Simulation summary

1. InGaZnO4 in a low-density amorphous state at 5.53 g/cm³, O atom (bonded to 1 In and 3 Zn at 1.92 to 2.12 Å), undefected host, quenched structure no. 3: LAK on r2SCAN geometries (remark: such values missed their lab check; a learned potential made the glass; the sign means little, as η is near 1) nuclear quadrupole coupling constant C_Q of ¹⁷O 1.39 MHz
2. amorphous In-Ga oxide (In:Ga = 3:1), O atom (bonded to 2 In and 1 Ga; 3.54 Å from the defect) at interstitial H (charge -1; as a hydroxyl; nearest metals Ga at 2.4 Å, Ga at 2.5 Å, In at 2.7 Å, Ga at 2.8 Å and In at 3.0 Å): DFT (r2SCAN) (remark: such values missed their lab check; a learned potential made the glass; it may ionize in a larger cell; metals trap two of the electrons, and in HSE06 such forms are almost never as stable as charge +1; includes a lasting rearrangement of the glass) nuclear quadrupole coupling constant C_Q of ¹⁷O 5.14 MHz, electric field gradient asymmetry parameter 0.39
3. amorphous multicomponent oxide with In, Ga and Zn cations in a mole ratio of 1:3:2, O atom (bonded to 1 In, 2 Ga and 1 Zn; 3.68 Å from the defect) at interstitial H (charge +1; as a hydroxyl; nearest metals Ga at 2.3 Å, Zn at 2.7 Å, In at 2.7 Å, Ga at 2.9 Å and In at 2.9 Å): LAK on r2SCAN geometries (remark: such values missed their lab check; a learned potential made the glass) nuclear quadrupole coupling constant C_Q of ¹⁷O -3.11 MHz
4. amorphous multicomponent oxide with In, Ga and Zn cations in a mole ratio of 2:1:1, O atom (bonded to 3 In and 1 Ga; to 2 In and 1 Ga without the defect; 2.83 Å from the defect) at interstitial H (charge -1; as H on metal; nearest metals Ga at 1.6 Å, In at 2.1 Å, Ga at 2.9 Å, Ga at 3.3 Å and Ga at 3.7 Å): DFT (r2SCAN) (remark: such values missed their lab check; a learned potential made the glass; usually not the lowest form at this charge; includes a lasting rearrangement of the glass) nuclear quadrupole coupling constant C_Q of ¹⁷O 3.24 MHz, electric field gradient asymmetry parameter 0.72
5. amorphous In-Ga-Zn oxide (In:Ga:Zn = 5:1:6), O atom (neighbours Zn at 1.94 Å (which has 4 O), Zn at 1.96 Å (4 O), Zn at 1.96 Å (4 O), In at 2.28 Å (6 O); 3.84 Å from the defect) at an O vacancy holding one H (charge +1; as H on metal; the missing O was bonded to 2 In and 2 Zn; nearest metals Zn at 2.0 Å, In at 2.2 Å, Zn at 2.2 Å, In at 2.3 Å and Ga at 3.7 Å): HSE06 on r2SCAN geometries (remark: such values missed their lab check; a learned potential made the glass) nuclear quadrupole coupling constant C_Q of ¹⁷O 1.54 MHz, electric field gradient asymmetry parameter 0.69
6. amorphous gallium zinc oxide with an atomic Ga:Zn ratio of 1:1, O atom (bonded to 1 Ga and 2 Zn at 1.85 to 1.97 Å), undefected host, quenched structure no. 2: DFT (r2SCAN) (remark: such values missed their lab check; a learned potential made the glass) nuclear quadrupole coupling constant C_Q of ¹⁷O 5.79 MHz, electric field gradient asymmetry parameter 0.83